Simulation summary

Neutral hydrogen at an interstitial site in eta-carbide-type Zr4Pd2O (28-atom cell) was studied in PBEsol, where its density of electronic states g(E) within roughly 0.4 eV on either side of the Fermi level equals 0.941 states/eV per atom.